Calculated properties

| Crystal | Space group | System | Functional | Remark | Result |
|---|---|---|---|---|---|
| WTaSe3Te | No. 156 | (0001) in-plane biaxial strain of +3% | rVV10 | - | density of states within about 0.2 eV of the Fermi energy 0.518 states/eV per atom; total energy per atom referenced to zero strain 21.55 meV per atom; average in-plane normal stress (+ tensile, − compressive) 4.782 GPa |
| ordered Hf0.5Zr1.5Ag | No. 99 | - | GGA-PBEsol | - | atomic volume 20.4 Å3/atom |
| LiVCoAl | F-43m | - | GGA-PBEsol | - | lowest zone-center optical phonon frequency (negative if imaginary) 244.1 cm⁻¹ |
| Mn2GeTe4 | No. 121 | - | SevenNet-l3i5 (machine-learned potential) | doubtful: it relaxed to a cell whose proportions differ from the given one's by over 8% | formation energy per atom -0.08 eV per atom |